Task: estimate the r2SCAN+D3(BJ)-ATM result for a sheet of δ-GaSe (space group P63mc) (3 layers).
Answer: cleaving energy 0.2 J/m²

Task: estimate the PBE+D3(BJ) result for an ultrathin sheet of 2H-cadmium iodide (3 layers).
Answer: cleaving energy 0.2 J/m²

Q: What does SevenNet-l3i5+D3(BJ) (machine-learned potential) give for a sheet of MgSn3O4 (space group Pmm2) (1 layer)?
A: The cleaving energy is 0.4 J/m².

Task: estimate the PET-MAD-S 1.6+D3(BJ) (machine-learned potential) result for an ultrathin sheet of BiSb3Se3Te3 (space group Pm, monoclinic) (2 layers).
Answer: cleaving energy 0.3 J/m²